## ordered In₀.₄Ga₀.₂Al₀.₄P (space group I-4m2)
PET-MAD-S 1.6 (machine-learned potential) results
C44: 52.38 GPa
Poisson's ratio (Voigt–Reuss–Hill average): 0.270
empirical Vickers hardness estimate: 6.028 GPa
longitudinal sound speed in the polycrystalline material: 5.799 km/s
polycrystalline shear wave velocity: 3.257 km/s
elastic-constant Debye temperature T_D: 382.6 K

## SnGaCu (space group F-43m)
PBEsol results
C44: 21.17 GPa
Poisson's ratio (Voigt–Reuss–Hill average): 0.373
longitudinal sound speed in the polycrystalline material: 3.839 km/s
polycrystalline shear wave velocity: 1.729 km/s
elastic-constant Debye temperature T_D: 218.7 K

## YLuV2O8 (space group I-4m2)
CHGNet 0.3.0 (machine-learned potential) results
C44: 29.72 GPa
Poisson's ratio (Voigt–Reuss–Hill average): 0.359
longitudinal sound speed in the polycrystalline material: 5.837 km/s
polycrystalline shear wave velocity: 2.738 km/s
elastic-constant Debye temperature T_D: 385.7 K

## Al₂GaIn₃As₆ (space group P3m1)
PBEsol results
C44: 25.22 GPa
Poisson's ratio (Voigt–Reuss–Hill average): 0.286
empirical Vickers hardness estimate: 4.627 GPa
longitudinal sound speed in the polycrystalline material: 4.525 km/s
polycrystalline shear wave velocity: 2.476 km/s
elastic-constant Debye temperature T_D: 279.6 K

## Zr₂CSn (space group R-3m)
MACE-MPA-0 (machine-learned potential) results
C44: 53.69 GPa
Poisson's ratio (Voigt–Reuss–Hill average): 0.264
longitudinal sound speed in the polycrystalline material: 5.467 km/s
polycrystalline shear wave velocity: 3.095 km/s
elastic-constant Debye temperature T_D: 390.7 K

## Pt₂PdAs₂ (space group R-3m)
PET-OMat-S (machine-learned potential) results
C44: 32.75 GPa
Poisson's ratio (Voigt–Reuss–Hill average): 0.391
longitudinal sound speed in the polycrystalline material: 3.859 km/s
polycrystalline shear wave velocity: 1.636 km/s
elastic-constant Debye temperature T_D: 210.5 K

## TlPdTiLi (space group F-43m)
PBEsol results
C44: 76.31 GPa
Poisson's ratio (Voigt–Reuss–Hill average): 0.323
longitudinal sound speed in the polycrystalline material: 4.299 km/s
polycrystalline shear wave velocity: 2.199 km/s
elastic-constant Debye temperature T_D: 291.6 K

## Co2In3 (space group P-3m1)
PET-OMat-S (machine-learned potential) results
C44: 47.74 GPa
Poisson's ratio (Voigt–Reuss–Hill average): 0.291
longitudinal sound speed in the polycrystalline material: 4.322 km/s
polycrystalline shear wave velocity: 2.348 km/s
elastic-constant Debye temperature T_D: 297.9 K

## GaPt₂Ag₄Si (space group P-6m2)
PET-OMAD-S (machine-learned potential) results
C44: 43.58 GPa
Poisson's ratio (Voigt–Reuss–Hill average): 0.388
longitudinal sound speed in the polycrystalline material: 3.889 km/s
polycrystalline shear wave velocity: 1.665 km/s
elastic-constant Debye temperature T_D: 218.9 K

## Ni3CuAl2 (space group P3m1)
PET-OMat-S (machine-learned potential) results
C44: 55.24 GPa
Poisson's ratio (Voigt–Reuss–Hill average): 0.329
longitudinal sound speed in the polycrystalline material: 5.678 km/s
polycrystalline shear wave velocity: 2.865 km/s
elastic-constant Debye temperature T_D: 414.3 K

## Al₂Cd₂Se₅ (space group P-3m1)
SevenNet-l3i5+D3(BJ) (machine-learned potential) results
C44: 14.35 GPa
Poisson's ratio (Voigt–Reuss–Hill average): 0.311

## ordered AlP₀.₇₅As₀.₂₅ (space group R3m)
GFN1-xTB (tight binding) results
C44: 30.89 GPa
Poisson's ratio (Voigt–Reuss–Hill average): 0.280
empirical Vickers hardness estimate: 5.364 GPa
longitudinal sound speed in the polycrystalline material: 6.606 km/s
polycrystalline shear wave velocity: 3.650 km/s
elastic-constant Debye temperature T_D: 435.6 K

## AgAuCaSr (space group F-43m)
HISS results
C44: 13.05 GPa
Poisson's ratio (Voigt–Reuss–Hill average): 0.322
longitudinal sound speed in the polycrystalline material: 2.896 km/s
polycrystalline shear wave velocity: 1.483 km/s
elastic-constant Debye temperature T_D: 163.6 K

## YCuSi (space group P4/nmm)
PET-OMat-S (machine-learned potential) results
C44: 57.94 GPa
Poisson's ratio (Voigt–Reuss–Hill average): 0.244
longitudinal sound speed in the polycrystalline material: 5.477 km/s
polycrystalline shear wave velocity: 3.186 km/s
elastic-constant Debye temperature T_D: 398.6 K

## Zn6S3Se2Te (space group P31m)
Stillinger-Weber (force field) results
C44: 32.80 GPa
Poisson's ratio (Voigt–Reuss–Hill average): 0.313
longitudinal sound speed in the polycrystalline material: 5.147 km/s
polycrystalline shear wave velocity: 2.685 km/s
elastic-constant Debye temperature T_D: 317.5 K

## SrHfNb2O8 (space group P-3m1)
PET-OMat-S (machine-learned potential) results
C44: 21.15 GPa
Poisson's ratio (Voigt–Reuss–Hill average): 0.340
longitudinal sound speed in the polycrystalline material: 4.736 km/s
polycrystalline shear wave velocity: 2.335 km/s
elastic-constant Debye temperature T_D: 300.3 K

## CaAu4P2 (space group R-3m)
MACE-MPA-0 (machine-learned potential) results
C44: 10.25 GPa
Poisson's ratio (Voigt–Reuss–Hill average): 0.453
longitudinal sound speed in the polycrystalline material: 2.543 km/s
polycrystalline shear wave velocity: 0.745 km/s
elastic-constant Debye temperature T_D: 94.11 K

## Na2HgSnS4 (space group I-4)
SevenNet-0 (machine-learned potential) results
C44: 12.70 GPa
maximum zone-centre phonon frequency ω_max of the modelled cell: 319.5 1/cm
Poisson's ratio (Voigt–Reuss–Hill average): 0.373
longitudinal sound speed in the polycrystalline material: 3.280 km/s
polycrystalline shear wave velocity: 1.475 km/s
elastic-constant Debye temperature T_D: 163.2 K

## PtAu₂Sc₃ (space group P4/mmm)
SevenNet-0 (machine-learned potential) results
C44: 23.19 GPa
Poisson's ratio (Voigt–Reuss–Hill average): 0.444
longitudinal sound speed in the polycrystalline material: 3.460 km/s
polycrystalline shear wave velocity: 1.097 km/s
elastic-constant Debye temperature T_D: 138.6 K

## CdBeGe₂As₄ (space group I-4)
PET-OMat-S (machine-learned potential) results
C44: 42.41 GPa
Poisson's ratio (Voigt–Reuss–Hill average): 0.261
longitudinal sound speed in the polycrystalline material: 4.510 km/s
polycrystalline shear wave velocity: 2.564 km/s
elastic-constant Debye temperature T_D: 297.4 K

## BiIn₂RbI₆ (space group R3)
PBEsol results
C44: 4.57 GPa

## lanthanum lutetium oxide (space group P-6m2)
PET-MAD-S 1.6 (machine-learned potential) results
C44: 31.68 GPa
Poisson's ratio (Voigt–Reuss–Hill average): 0.330
longitudinal sound speed in the polycrystalline material: 5.008 km/s
polycrystalline shear wave velocity: 2.521 km/s
elastic-constant Debye temperature T_D: 310.9 K

## MoPt5 (space group P-62m)
EAM (force field) results
C44: 31.91 GPa
Poisson's ratio (Voigt–Reuss–Hill average): 0.404
longitudinal sound speed in the polycrystalline material: 3.986 km/s
polycrystalline shear wave velocity: 1.603 km/s
elastic-constant Debye temperature T_D: 217.4 K

## Sc2MoAl3 (space group R-3m)
PET-OMAD-S (machine-learned potential) results
C44: 55.94 GPa
Poisson's ratio (Voigt–Reuss–Hill average): 0.273
longitudinal sound speed in the polycrystalline material: 6.302 km/s
polycrystalline shear wave velocity: 3.523 km/s
elastic-constant Debye temperature T_D: 447.6 K

## Co₅Ti (space group P-62m)
EAM (force field) results
C44: 55.42 GPa
Poisson's ratio (Voigt–Reuss–Hill average): 0.352
longitudinal sound speed in the polycrystalline material: 5.540 km/s
polycrystalline shear wave velocity: 2.650 km/s
elastic-constant Debye temperature T_D: 386.6 K

## barium metaphosphate (space group P-31m)
PET-MAD-S 1.6 (machine-learned potential) results
C44: 71.39 GPa
Poisson's ratio (Voigt–Reuss–Hill average): 0.223
longitudinal sound speed in the polycrystalline material: 7.780 km/s
polycrystalline shear wave velocity: 4.644 km/s
elastic-constant Debye temperature T_D: 672.0 K

## Ti4AlGe (space group I422)
PET-OMAD-S (machine-learned potential) results
C44: 77.43 GPa
Poisson's ratio (Voigt–Reuss–Hill average): 0.273
longitudinal sound speed in the polycrystalline material: 6.181 km/s
polycrystalline shear wave velocity: 3.455 km/s
elastic-constant Debye temperature T_D: 453.7 K

## CuCr₂MnN (space group P4/mmm)
MACE-MPA-0 (machine-learned potential) results
C44: 86.58 GPa
Poisson's ratio (Voigt–Reuss–Hill average): 0.269
longitudinal sound speed in the polycrystalline material: 6.421 km/s
polycrystalline shear wave velocity: 3.610 km/s
elastic-constant Debye temperature T_D: 539.1 K

## In4PAsSb2 (space group I-4)
PBEsol results
C44: 32.29 GPa
Poisson's ratio (Voigt–Reuss–Hill average): 0.294
empirical Vickers hardness estimate: 3.664 GPa
longitudinal sound speed in the polycrystalline material: 3.884 km/s
polycrystalline shear wave velocity: 2.097 km/s
elastic-constant Debye temperature T_D: 223.2 K

## CsSbTe2 (space group R3m)
PET-OMat-S (machine-learned potential) results
C44: 13.67 GPa
Poisson's ratio (Voigt–Reuss–Hill average): 0.285
longitudinal sound speed in the polycrystalline material: 2.675 km/s
polycrystalline shear wave velocity: 1.466 km/s
elastic-constant Debye temperature T_D: 141.5 K

## TiBC (space group P6₃/mmc)
PET-OMat-S (machine-learned potential) results
C44: 153.6 GPa
Poisson's ratio (Voigt–Reuss–Hill average): 0.238
longitudinal sound speed in the polycrystalline material: 9.507 km/s
polycrystalline shear wave velocity: 5.573 km/s
elastic-constant Debye temperature T_D: 915.7 K

## ordered Sc₀.₂In₀.₈N (space group I4/m)
PET-MAD-S 1.6 (machine-learned potential) results
C44: 131.4 GPa
Poisson's ratio (Voigt–Reuss–Hill average): 0.251
longitudinal sound speed in the polycrystalline material: 6.437 km/s
polycrystalline shear wave velocity: 3.713 km/s
elastic-constant Debye temperature T_D: 531.4 K